First-principles data

rev-vdW-DF2 run on parallel bilayer of GaSe-type AlSe on SnS2 midway between AbC AbbA and AbC BccB stacking, sites lettered from the bottom, anions in capitals, strained to a common lattice (remark: not checked against measurements) finished: electrostatic potential step (vacuum above minus below) = 132.6 mV
DFT-HSE06 run on O_i near the m-HfO2(001)/a-SiO2 interface, 6.3 Å into the monoclinic HfO2 from interface 1, bonded to 3 Hf + 1 O at charge +2, bonded to 3 Hf at charge -2 (remark: one site in one model; the defect moves or rebonds away from this site; its depth differs with its charge; this method missed its lab check; includes rebonding) finished: mass-weighted displacement ΔQ between the charge states (0/-2) = 16.5 amu^½ Å
DFT-r2SCAN run on GaP, technetium atom occupying a gallium lattice site, in its lowest form at each charge (remark: not checked against measurements) finished: isotropic principal value of the elastic dipole (positive if it expands the crystal) (charge 0) = -1.3 eV
G0W0@ωB97X-D3(BJ)//ωB97X-D3(BJ) run on gaseous Ru(acac)3, name: tris(acetylacetonato)ruthenium (remark: not checked against measurements) finished: binding energy of occupied level 13 (counted from the highest, with levels of like energy grouped) = 10.8 eV, binding energy of occupied level 14 (counted from the highest, with levels of like energy grouped) = 11.1 eV, binding energy of occupied level 15 (counted from the highest, with levels of like energy grouped) = 12.0 eV, binding energy of occupied level 16 (counted from the highest, with levels of like energy grouped) = 12.5 eV, binding energy of occupied level 17 (counted from the highest, with levels of like energy grouped) = 12.7 eV, binding energy of occupied level 18 (counted from the highest, with levels of like energy grouped) = 12.8 eV
HISS run on InGaZnO4 (space group P2/m), complex of an oxygen self-interstitial and an oxygen self-interstitial, with its cations ordered, net spin 1 μB at charge +1 and 0 μB at charge 0 (remark: one charge is never the lowest (negative U); the pair isn't bound at some charges) finished: mass-weighted displacement ΔQ between the charge states (+1/0) = 5.10 amu^½ Å, largest displacement of an atom between the charge states (+1/0) = 0.69 Å
r2SCAN+rVV10 run on substrate-free HfO2 film 5 cation layers thick, cut parallel to the (111) plane of the non-polar Pbcn crystal, indexed on a 4.9 × 5.7 × 5.2 Å cell, with 2 H2O taken up on each face per 48 Å² cell (remark: not checked against measurements; the bare film is only metastable; it may have no barrier to the lower form; sensitive to the arrangement of H; only metastable) finished: change in ionisation energy from the bare film (from the bulk band edge, mean of both faces) = -0.11 eV
LAK on r2SCAN geometries run on amorphous oxide of Ga and Zn in the atomic ratio 5:1, O atom (bonded to 3 Ga at 1.86 to 1.96 Å), defect-free, quenched sample 7 (remark: such values missed their lab check; a learned potential made the glass) finished: quadrupole coupling C_Q of ¹⁷O = 6.55 MHz
binary-encounter-Bethe (BEB) theory on G0W0 levels//ωB97X-D3(BJ) run on gaseous CH2ClCH2Cl, name: 1,2-dichloroethane (remark: this method missed its lab check) finished: peak total electron-impact ionization cross section = 12.2 Å²